At the r2SCAN+rVV10 with independent particles and HSE06's gap, at long wavelengths level, BiCaIMg (P-3m1) (gap: HSE06, wavelength: 589, thickness: 500) shows a static refractive index in the independent-particle approximation of 2.67 and an independent-particle birefringence Δn in the long-wavelength limit of 0.060.

At the r2SCAN with independent particles and r2SCANh's gap, at long wavelengths level, K16PdS40Ti15 (P1) (gap: own, wavelength: 589, thickness: 500) shows a static refractive index in the independent-particle approximation of 2.57 and an independent-particle birefringence Δn in the long-wavelength limit of 0.153.

According to r2SCAN with independent particles and HSE06's gap, at long wavelengths, AgHgVO4 (C2/c) (gap: HSE06, wavelength: 352, thickness: 500) has a static refractive index in the independent-particle approximation of 2.20 and an independent-particle birefringence Δn in the long-wavelength limit of 0.148.

At the r2SCAN+U+rVV10 with independent particles and HSE06's gap, at long wavelengths level, MoO6TaTh (Pna21) (gap: HSE06, wavelength: 589, thickness: 500) shows a static refractive index in the independent-particle approximation of 2.25 and an independent-particle birefringence Δn in the long-wavelength limit of 0.070.

According to r2SCAN with independent particles and HSE06's gap, at long wavelengths, BiO3Rh (Cmcm) (gap: HSE06, wavelength: 589, thickness: 500) has a static refractive index in the independent-particle approximation of 2.88 and an independent-particle birefringence Δn in the long-wavelength limit of 0.198.

At the r2SCAN with independent particles and HSEsol's gap, at long wavelengths level, Ga15PbSnSb15 (Cm) (gap: own, wavelength: 589, thickness: 500) shows a static refractive index in the independent-particle approximation of 3.97 and an independent-particle birefringence Δn in the long-wavelength limit of 0.066.